wurtzite GaN [P63mc], F on N's site next to interstitial H, net spin 0 μB at charge +3 and 1 μB at charge +2 | r2SCAN (remark: one charge is never the lowest (negative U); the pair isn't bound at some charges; one vibration describes it poorly; such barriers missed their lab check, and real ones can be far lower) | classical capture barrier from the configuration-coordinate curves (hole capture at charge +2): 0.16 eV
hexagonal lanthanum oxide [P-3m1], chromium incorporated on the lanthanum sublattice, net spin 2 μB at charge +1 and 3 μB at charge 0 | HSE06 (remark: from an extrapolated curve; such barriers missed their lab check, and real ones can be far lower) | classical capture barrier from the configuration-coordinate curves (electron capture at charge +1): 0.09 eV
rutile SnO2 [P42/mnm], N on O's site, net spin 1 μB at charge +4 and 2 μB at charge +3, in a metastable form at charge +3 | HSE06 (remark: it has rearranged away from the named sites; the same atoms are lower as another defect; one charge is never the lowest (negative U); from an extrapolated curve; such barriers missed their lab check, and real ones can be far lower) | classical capture barrier from the configuration-coordinate curves (electron capture at charge +4): 0.00 eV | Marcus capture barrier (electron capture at charge +4): 0.01 eV | Marcus capture barrier (hole capture at charge +3): 0.78 eV
monoclinic hafnium oxide, defect pair of tungsten incorporated on the hafnium sublattice and silicon incorporated on the hafnium sublattice, net spin 1 μB at charge +1 and 2 μB at charge 0, in a metastable form at charge 0 | HSE06 (remark: such barriers missed their lab check, and real ones can be far lower) | classical capture barrier from the configuration-coordinate curves (electron capture at charge +1): 0.15 eV | Marcus capture barrier (electron capture at charge +1): 0.14 eV